Simulation summary

[RPBE//r2SCAN+rVV10] pristine (100) surface of TiN, reaction InCp → C5H4In* + H* (by C-H scission, with the H going to the surface's N; InCp = (cyclopentadienyl)indium), slab cell with a surface area of 1.16 nm² (remark: not checked against measurements; its electronic state is in doubt): E(adsorbed products) − E(separated reactants) = 1.44 eV
[r2SCAN+rVV10] Ir(111) with 1.0 O per nm² on its terrace, etch step *Ir + *O → IrO(g) (the Ir is an adatom, and takes O from the terrace), 1.02 nm² cell (remark: not checked against measurements; the open-shell product is less sure): ΔE_rxn (to separated products) = 4.81 eV, reaction energy of the product desorption step = 4.86 eV, product desorption energy from the most stable adsorption geometry found = 6.00 eV
[ωB97M-V//r2SCAN+rVV10] a-HfO2 with a surface OH coverage of 6.7 per nm², reaction [C6H5S]* + HfCl4 → Cl* + [C6H5S]HfCl3 at a full inhibitor layer of benzenethiol (bound by PhSH + OH* → C6H5S* + H2O; 4.2 per nm²), slab cell with a surface area of 1.19 nm² (remark: not checked against measurements; in the adsorbed product the ligand only bridges to the surface; one patch of a glass that a learned potential made; other bonds change too): E(adsorbed products) − E(separated reactants) = -0.77 eV
[ωB97M-V//r2SCAN+rVV10] OH-terminated amorphous SiO2 (4.1 OH/nm²), reaction O-H* + (O)2Hf(NEtMe)2* → (O)3Hf(NEtMe)* + HNEtMe (later ligand exchange; following O-H* + Hf(NEtMe)4 → O-Hf(NEtMe)3* + HNEtMe and then O-H* + O-Hf(NEtMe)3* → (O)2Hf(NEtMe)2* + HNEtMe; the grafted Hf is bonded to two O of the surface), lateral cell area of 1.45 nm² (remark: not checked against measurements; one patch of a glass that a learned potential made): reaction energy to separated products at the most favorable site found = 0.11 eV
[optB88-vdW//rev-vdW-DF2] elementary step SiF3CH3* → SiF2CH3* + F* on Si-terminated MoSi2(112) (tetragonal phase) at an initial F* coverage of 14.5 nm⁻², lateral cell area: 1.24 nm² (remark: not checked against measurements; the surface itself rearranges; the layer rearranges into a lower form than its reference; an adsorbed state may be short-lived; the layer rearranges into a higher form than its reference, and a lower one may exist; the layer has a lower arrangement that the search missed; may include a further rebuilding of the surface): reaction energy with each species adsorbed separately = 1.20 eV
[optB88-vdW//rev-vdW-DF2] W(C2H5)F3* dissociation to W(C2H5)F2* + F* at the (110) surface of tungsten (remark: this method puts whole depositions too far uphill): reaction energy with each species adsorbed separately = -0.15 eV
[rev-vdW-DF2] reaction MoH2(Cp)* → MoH2* + (Cp)* on Mo(111) (remark: this method puts whole depositions too far uphill): reaction energy with each species adsorbed separately = 0.04 eV
[rev-vdW-DF2] dissociation step *RuO(OH) → *RuO + *OH on the (10-11) facet of Ru (remark: this method puts whole depositions too far uphill): reaction energy with each species adsorbed separately = 0.13 eV
[optB88-vdW//rev-vdW-DF2] CH2C* dissociation to CH2* + C* on C49-TiSi2(021) (Si termination, a < c < b setting) (remark: not checked against measurements): reaction energy with each species adsorbed separately = -0.38 eV
[r2SCAN+rVV10//rev-vdW-DF2] dissociation of adsorbed SiHBr2 into SiHBr* and Br* on Si-terminated TaSi2(10-12) (remark: not checked against measurements; the surface itself rearranges): reaction energy with each species adsorbed separately = -0.81 eV
[HSE06-D3(BJ)//r2SCAN+rVV10] otherwise clean Si(001)-2×1 with rebonded SB steps, reaction CH3* + H* → CH4(g) (recombinative desorption) at two neighbouring rebonded atoms at a step's foot (Si-CH3 and Si-H), 4.73 nm² cell (remark: not checked against measurements; a structure isn't fully relaxed; its electronic state is in doubt; other bonds change too; the steps were kept buckled, though a level form with spins is lower in some methods): reaction energy with products at infinite separation = 2.01 eV, ΔEr to the adsorbed product state, prior to desorption = 1.78 eV
[optB88-vdW//rev-vdW-DF2] SiH2CH2CHCH2* → CH2CHCH2* + SiH2* reaction on silicon-terminated MnP-type RhSi(011) (axes b < a < c) (remark: not checked against measurements): reaction energy with each species adsorbed separately = 0.01 eV
[r2SCAN+rVV10//rev-vdW-DF2] the reaction CHC* → CH* + C* on Rh(111) precovered with 4.0 I per nm², 1.01 nm² cell (remark: not checked against measurements; the slab's lower magnetic state isn't used): reaction energy with each species adsorbed separately = -0.51 eV
[RPBE//rev-vdW-DF2] reaction AlCpCl2* → AlCpCl* + Cl* on Al-terminated Al3Ta(110) (remark: this method puts whole depositions too far uphill): reaction energy with each species adsorbed separately = 0.33 eV
[rev-vdW-DF2] Co(tmeda)Cl2* + AlH3* → Co(tmeda)Cl* + AlH3Cl* on the Al/Co-terminated CoAl(110) surface, tmeda: tetramethylethylenediamine (remark: this method puts whole depositions too far uphill): reaction energy with each species adsorbed separately = -0.78 eV
[r2SCAN+rVV10//rev-vdW-DF2] dissociation of Al(N(CH3)2)2I* into Al(N(CH3)2)2* and I* on Al/Sc-terminated Al3Sc(111) (remark: this method puts whole depositions too far uphill): reaction energy with each species adsorbed separately = -0.14 eV